{"compound": "chromium indium carbide (Cr2InC)", "space_group": "P63/mmc", "method": "GGA-PBEsol", "density ρ [g/cc]": 7.816, "⟨dNN⟩ [Å]": 2.184, "cell length a [Å]": 2.955, "lattice constant c [Å]": 12.96, "average Cr-site bond length (3 nearest neighbors) [Å]": 1.967}
{"compound": "W3NbSe8", "space_group": "P-6m2", "method": "r2SCAN+D3(BJ)", "mean atomic volume [Å^3/atom]": 20.9}
{"compound": "NbIrGa5", "space_group": "P4/mmm", "method": "r²SCAN", "cell length a [Å]": 4.207, "lattice constant c [Å]": 6.464, "density ρ [g/cc]": 9.197, "⟨dNN⟩ [Å]": 2.598, "minimum distance from Ga to its nearest neighbors [Å]": 2.517, "distance from gallium to the furthest atom in its first coordination sphere [Å]": 2.975}
{"compound": "CaWMnP2", "space_group": "I-4m2", "method": "MS-PBEl", "remark": "doubtful: it includes the strain energy of another functional's geometry", "E_form [eV/atom]": -0.52}
{"compound": "lanthanum iron iridium silicide (La2FeIr4Si3)", "space_group": "P-4m2", "method": "HSE", "remark": "not the ground state", "E_form [eV/atom]": -1.02}
{"compound": "CsSbN2", "space_group": "Fd-3m", "method": "PET-OMat-S (machine-learned potential)", "polycrystalline P-wave velocity [km s⁻¹]": 4.589, "isotropic aggregate VS [km s⁻¹]": 2.441, "Debye temperature ΘD from the average sound velocity [K]": 284.5}
{"compound": "B4BiAsSb2", "space_group": "Amm2", "system": "under biaxial strain of +0.8% in the (001) plane", "method": "HLE17", "median energy of optical transitions [eV]": 4.590}
{"compound": "Sr2LiAuIn4", "space_group": "Amm2", "method": "GGA-PBEsol", "E_form [eV/atom]": -0.46}